m-Hf0.5Zr0.5O2 (P21/c) with 1.56% Se on the anion sublattice, cell and ions relaxed to zero stress, single Hf16Zr16O63Se SQS cell / r2SCAN+rVV10 / effective coordination of Hf atoms: 6.7 / mean bond distance of Hf to its bonded neighbours: 2.132 Å / effective coordination of Zr atoms: 6.7 / mean bond distance of Zr to its bonded neighbours: 2.149 Å / effective coordination of O atoms: 3.4 / mean bond distance of O to its bonded neighbours: 2.139 Å
P21/c HfO2 with N and H substituting for 1.56% and 1.56% of the anions respectively, Hf32O62NH supercell, zero stress / r2SCAN+rVV10 / effective coordination of Hf atoms: 6.7 / mean bond distance of Hf to its bonded neighbours: 2.126 Å / effective coordination of O atoms: 3.4 / mean bond distance of O to its bonded neighbours: 2.127 Å / effective coordination of H atoms: 2.9 / mean bond distance of H to its bonded neighbours: 2.130 Å